Computed values

BaCu2Te2Se6 in P-1
functional: r2SCAN+rVV10
electron effective mass at 19° from [11−1]: 0.23 m₀
electron effective mass at 2° from [011]: 0.65 m₀
electron effective mass at 22° from [1−11]: 3.9 m₀

ZnSO4 in Cmcm
functional: r²SCAN
bulk modulus K: 79 GPa

YbRh2 in Fd-3m
functional: r²SCAN
unscreened free-carrier plasma energy ħω_p: 3.50 eV
smallest eigenvalue of the unscreened plasma frequency tensor: 3.29 eV
lowest plasmon energy: 9.70 eV
localised surface plasmon Q factor (−ε1/ε2) for 633 nm light: 0.83
solar absorptivity of the opaque material: 31 %
visible light transmittance of a 10 nm film: 22 %

LaInSb2 in P4/mmm
functional: r2SCAN+rVV10
average La Bader charge: 1.44 e
average In Bader charge: 0.06 e
average Sb Bader charge: -0.75 e

LaNiRh2B in P4/mmm
functional: r²SCAN
modulus of elasticity in shear: 55.0 GPa
elastic modulus (E): 149 GPa
negative ratio of transverse to axial strain: 0.35
mass density: 9.28 g/cm3
B: 166 GPa
elastic anisotropy (universal index): 0.64

K3Cu2Br7 in I4/mmm
functional: r2SCAN+U+rVV10
copper 3d density of states at the Fermi energy per eV per copper atom: 0.36
bromine 4p density of states at the Fermi energy per eV per bromine atom: 0.25

Mo2P4O15 in P21
functional: r2SCAN+U
C11: 141 GPa
C12: 23.6 GPa
C13: 14.2 GPa
C22: 59.1 GPa
C23: 23.7 GPa
C33: 61.5 GPa

HfZrTiPd4As4 in Pm
functional: r²SCAN
computed Eg^SOC: 0.00 eV

MgBeTe2 in I-42d
functional: r2SCAN+rVV10
bulk modulus K: 48 GPa

Ba8Bi5F in I-4
functional: r2SCAN+rVV10
number of 5p electrons per barium atom in filled states: 6.0
Ba 5p-band center vs. VBM (occupied states): -13.82 eV
number of 6s electrons per bismuth atom in filled states: 1.8
Bi 6s-band center vs. VBM (occupied states): -9.55 eV
number of 6p electrons per bismuth atom in filled states: 4.8
Bi 6p-band center vs. VBM (occupied states): -1.06 eV

SrLa2RhO6 in P21/c
functional: r²SCAN
effective hole mass parallel to b: 2.2 m₀
effective mass of holes at 24° to the bc-plane normal: 2.4 m₀
hole eff. mass (4° from [10−1]): 4.4 m₀

SrYb2SbBr3 in P4/mmm
functional: r2SCAN+rVV10
Sb NQCC (absolute value): 51.1 MHz
frequency of the uppermost Sb NQR line: 15.3 MHz